{"compound": "ZrBr4", "space_group": "P2/c", "method": "GLLB-SC", "remark": "doubtful", "effective mass of electrons [mₑ]": 2.68}
{"compound": "B2 NiAl", "system": "under uniaxial strain of +2% in the [111] direction, other dimensions fixed", "method": "EAM (force field)", "energy relative to the unstrained structure [meV atom⁻¹]": 4.244, "stress along the uniaxial loading direction (positive for tension) [GPa]": 5.801}
{"compound": "In4Al2P3Sb3", "space_group": "Cm", "system": "+3.6% uniaxial strain along [100]", "method": "r2SCAN meta-GGA", "cell volume per atom [Å3/atom]": 28.6}
{"compound": "ZnSnO2", "space_group": "P4mm", "method": "PBE+D3(BJ)", "remark": "without LO-TO splitting", "maximum zone-center phonon frequency (no LO-TO splitting) [1/cm]": 518}
{"compound": "Sr2ZrSnO6", "space_group": "Amm2", "method": "GGA-PBEsol", "remark": "doubtful", "mh* (harmonic average over directions) [mₑ]": 1.402}
{"compound": "Ni2InSb", "space_group": "Pmn2_1", "system": "under uniaxial strain of +1.5% in the [010] direction", "method": "GGA-PBE", "distance from nickel to the furthest atom in its first coordination sphere [angstrom]": 2.996}
{"compound": "InAu3O2", "space_group": "Pmma", "system": "under uniaxial strain of +0.75% in the [001] direction", "method": "SCAN", "mean density of states in a window of roughly ±0.4 eV centred on EF [states/eV per atom]": 0.172}
{"compound": "LuY", "space_group": "Pm-3m", "method": "WC", "remark": "doubtful: it includes the strain energy of another functional's geometry", "energy relative to the P-6m2 phase [meV atom⁻¹]": 151.9}
{"compound": "SrTiO3", "space_group": "P63/mmc", "method": "GGA-PBE", "effective mass of electrons [mₑ]": 0.63, "experiment": "SrTiO3 (phase not stated): electron mass = 5.1 m_e (7.5e+19 carriers per cm³, 4.2 K, density-of-states, all ellipsoids, n-type hydrogen-reduced, magnetic susceptibility)"}
{"compound": "Ge5Si", "space_group": "I-4m2", "method": "GGA-PBE", "remark": "doubtful: the gap is so narrow that the bands may be crossed or inverted", "computed lowest direct bandgap [eV]": 0.135}
{"compound": "LiLaSn2O6", "space_group": "I-42m", "method": "r2SCAN meta-GGA", "remark": "doubtful: it includes the strain energy of another functional's geometry", "E_f [eV per atom]": -2.33}
{"compound": "Sc3HfRu8", "space_group": "R3m", "method": "r2SCAN meta-GGA", "mean density of states in a window of roughly ±0.4 eV centred on EF [states/eV per atom]": 0.964}
{"compound": "Cd2Zn4S3Te3", "space_group": "Cm", "system": "under biaxial strain of +3% in the (001) plane", "method": "r2SCAN meta-GGA", "mh* (harmonic average over directions) [mₑ]": 0.300, "energy relative to the unstrained structure [meV atom⁻¹]": 10.60, "average in-plane normal stress (+ tensile, − compressive) [GPa]": 2.176}
{"compound": "H2CdGeO4", "space_group": "Pm", "system": "+1% (001) biaxial strain, out-of-plane dimension fixed", "method": "MACE-MPA-0 (machine-learned potential)", "energy relative to the unstrained structure [meV atom⁻¹]": 1.507, "average in-plane normal stress (+ tensile, − compressive) [GPa]": 2.480}
{"compound": "MgZn3O4", "space_group": "Amm2", "method": "r2SCAN meta-GGA", "cell volume per atom [Å3/atom]": 12.4}
{"compound": "TaTiRu2Rh2Co2", "space_group": "Pmmm", "method": "GGA-PBEsol", "distance from tantalum to the furthest atom in its first coordination sphere [angstrom]": 2.684}
{"compound": "NiAl2", "space_group": "I4/mmm", "method": "DFT-LDA", "mean density of states in a window of roughly ±0.2 eV centred on EF [states/eV per atom]": 0.265, "average band velocity magnitude at EF [10⁵ m/s]": 7.991}
{"compound": "PbCl2", "space_group": "P63mc", "method": "DFT-LDA", "computed lowest direct bandgap [eV]": 3.568, "experiment": "PbCl2 (orthorhombic, Pnma): band gap = 4.88 eV (298 K)"}
{"compound": "HgPbSSe", "space_group": "P3m1", "method": "GGA-PBE", "cell volume per atom [Å3/atom]": 34.1}
{"compound": "LiAgC12", "space_group": "P6/mmm", "method": "MACE-MPA-0 (machine-learned potential)", "remark": "doubtful: it relaxed to a cell whose proportions differ from the given one's by over 8%", "E_f [eV per atom]": 0.02}
{"compound": "AlBN2", "space_group": "P3m1", "system": "under biaxial strain of +1.5% in the (0001) plane", "method": "HSE06@PBE", "computed lowest direct bandgap [eV]": 5.703}
{"compound": "MgCdNiO3", "space_group": "Cmcm", "method": "GGA-PBEsol", "E_f [eV per atom]": -1.40}
{"compound": "MoW3Se6Te2", "system": "sheet, +2% uniaxial strain in its plane, at right angles to a shortest lattice vector, other dimensions held", "method": "HSE06@PBE", "computed lowest direct bandgap [eV]": 1.810}
{"compound": "BaPbTi2O6", "space_group": "Pmm2", "method": "HSEsol", "computed lowest direct bandgap [eV]": 3.952}